{"formula": "TiCo2Pt", "sg": "P4/mmm", "xc": "r²SCAN", "unscreened plasma energy of free electrons [eV]": 3.81, "lowest plasmon [eV]": 11.81, "sunlight absorbed by an opaque piece [%]": 40, "daylight through a 10 nm film [%]": 8, "width of hyperbolic range [eV]": 0.00, "mean interband ε2 from 800 to 2500 nm": 21}
{"formula": "Cu₂GaNi₉", "sg": "P4/mmm, no. 123", "xc": "r²SCAN", "net magnetic moment [μB/atom]": 0.4}
{"formula": "BNb₅Si₃", "sg": "P6₃/mcm, no. 193", "xc": "r²SCAN", "formation energy [eV/atom]": -0.8}
{"formula": "I₄KMnNa", "sg": "P2₁/m, no. 11", "xc": "r²SCAN+U+rVV10", "formation energy [eV/atom]": -1.2}
{"formula": "In₃PtSr", "sg": "Pnma, no. 62", "xc": "r²SCAN", "field gradient Vzz (Sr) [×10²¹ V/m²]": 3.86, "field gradient's asymmetry (Sr)": 0.63, "quadrupole coupling size (Sr) [MHz]": 28.4, "highest NQR line (Sr) [MHz]": 4.59}
{"formula": "CuH₁₂I₄N₄", "sg": "C2/m, no. 12", "xc": "r²SCAN+U+rVV10", "nearest neighbours (N–H) [Å]": 1.02, "nearest neighbours (Cu–N) [Å]": 2.03, "nearest neighbours (H–I) [Å]": 2.75}
{"formula": "Li₂Rb₂Te₄Th", "sg": "C2/m, no. 12", "xc": "r²SCAN+rVV10", "mean Bader charge (Rb) [e]": 0.79, "mean Bader charge (Li) [e]": 0.87, "mean Bader charge (Th) [e]": 2.06, "mean Bader charge (Te) [e]": -1.35}
{"formula": "Gd₂O₂Te", "sg": "I4/mmm, no. 139", "xc": "r²SCAN", "mean Bader basin volume (Gd) [Å³]": 16.1, "mean Bader basin volume (O) [Å³]": 13.0, "mean Bader basin volume (Te) [Å³]": 41.0}
{"formula": "CoFe₄", "sg": "C2/m, no. 12", "xc": "r²SCAN", "wavelength (dip in reflectance) [nm]": 400, "reflectance (dip in reflectance) [%]": 50}
{"formula": "InRh₂Y₂", "sg": "Immm, no. 71", "xc": "r²SCAN", "elastic constant (C44) [GPa]": 23.0, "elastic constant (C55) [GPa]": 30.2, "elastic constant (C66) [GPa]": 31.7}
{"formula": "CsGaGeO₄", "sg": "P6₃, no. 173", "xc": "r²SCAN", "electron mass (in the ab plane) [m_e]": 0.41, "electron mass (along c) [m_e]": 0.38}
{"formula": "BCoNY", "sg": "P4/nmm, no. 129", "xc": "r²SCAN", "interband ε2 (0.5 eV)": 15, "interband ε2 (0.75 eV)": 20, "interband ε2 (1 eV)": 29, "interband ε2 (1.25 eV)": 26, "interband ε2 (1.5 eV)": 17, "interband ε2 (2 eV)": 12}
{"formula": "AlNa₂NiO₄", "sg": "P2/m, no. 10", "xc": "r²SCAN+U", "nearest neighbours (Al–O) [Å]": 1.91, "nearest neighbours (Ni–O) [Å]": 1.92, "nearest neighbours (Na–O) [Å]": 2.28}
{"formula": "ordered Ag₃In₀.₅Al₀.₅", "sg": "P4/mmm, no. 123", "xc": "r²SCAN", "states at the Fermi level [per eV per atom]": 0.28}
{"formula": "Fe₂K₃O₄", "sg": "Fdd2, no. 43", "xc": "r²SCAN+U shifted to the HSE06 gap", "refractive index at 589 nm (along a)": 1.93, "refractive index at 589 nm (along b)": 1.92, "refractive index at 589 nm (along c)": 1.91}
{"formula": "K₂Se₄SrZr", "sg": "P2/m, no. 10", "xc": "r²SCAN+rVV10", "volume [Å³/atom]": 29}